First-principles data

orthorhombic Sr2Cu3O5 (Cmmm), strontium diffusion via vacancies, ion charge: 2, path: the easiest that leads in all three directions by r2SCAN on a learned potential's paths => migration barrier in all three directions 4.01 eV
orthorhombic BaSbO(BO3) (Pnma), tellurium at the antimony position by r2SCAN with HSE06 band edges => emission width at 300 K (electron capture at charge 0) 0.71 eV
monoclinic YBS3O12 (C2/c), fluorine at the oxygen position, Wyckoff site 8f, x = 0.02, y = 0.11, z = 0.12 by r2SCAN with HSE06 band edges => transition level above valence band (+1/0) 3.22 eV, transition level below conduction band (+1/0) 4.34 eV, transition level above valence band (0/-1) 3.37 eV, transition level below conduction band (0/-1) 4.20 eV
orthorhombic Zn2AlO2N (Cmc21), carbon at the nitrogen position, in equilibrium with the competing phases the host would decompose into by r2SCAN with HSE06 band edges (remark: further charges may be stable) => formation energy with Fermi level in mid gap 4.85 eV
Ba2BiAlS5 (Cmc21), (010) surface, ending in S over S by r2SCAN+rVV10 => filled surface states above valence top 0.53 eV, empty surface states below conduction bottom 0.16 eV, tensile surface stress averaged over directions -0.3 N/m
orthorhombic calcium diselenite (CaSe2O5) (Pbca), yttrium at the calcium position, under the most favorable growth conditions for the defect by r2SCAN with HSE06 band edges => formation energy with Fermi level at valence band top (charge +1) -1.85 eV, formation energy with Fermi level at valence band top (charge 0) 0.77 eV, formation energy with Fermi level at valence band top (charge -1) 4.73 eV, formation energy with Fermi level at valence band top (charge -2) 8.44 eV, formation energy with Fermi level at valence band top (charge -3) 11.89 eV
w-aluminum nitride, hafnium–titanium complex (Hf_Al–Ti_Al) by DFT-r2SCAN (remark: at or just beyond a band edge in HSE06) => transition level above valence band (-1/-2) 5.11 eV
monoclinic CaGa4O7 (110) (C2/c), O-terminated, with Ga and O beneath, from the bulk band edges by DFT-r2SCAN => ionization potential 6.88 eV
La2CrN4 (Pnma) by DFT-r2SCAN => volume 14.6 Å³ per atom
tetragonal Ag2CdO4 (I41/a), native cadmium interstitial by DFT-HSE06 (remark: further charges may be stable) => transition level above valence band (+2/0) 1.50 eV, transition level below conduction band (+2/0) 0.65 eV
orthorhombic PtSnTe (Pca21), tin vacancy by r2SCAN with HSE06 band edges => transition level above valence band (0/-1) 0.10 eV, transition level below conduction band (0/-1) 0.07 eV
Sc3S4 (C2/m), dilute Cu solute by DFT-r2SCAN (remark: it replaces Sc; with a chemical potential of -2.62 eV for the replaced atom) => heat of solution from its element 1.00 eV
orthorhombic Ca5Al2Sb6 (Pbam), hydrogen in an interstitial position, under the most favorable growth conditions for the defect by r2SCAN+rVV10 with HSE06 band edges (remark: further charges may be stable) => formation energy with Fermi level at valence band top (charge +1) 1.41 eV, formation energy with Fermi level at valence band top (charge -1) 1.57 eV
IrCuAl2 (Cmme), (001) surface, ending in half a plane of Cu over Al by DFT-r2SCAN => work function 4.50 eV
orthorhombic BaCaZnP2 (Cmc21), zinc vacancy by DD-RSH-CAM => transition level above valence band (+4/-2) 0.28 eV, transition level below conduction band (+4/-2) 0.98 eV
stannite Cu2ZnSiS4 (I-42m), Zn on Cu's site, in the growth that favours it most by r2SCAN with HSE06 band edges (remark: further charges may be stable) => formation energy with Fermi level at valence band top (charge +1) -0.45 eV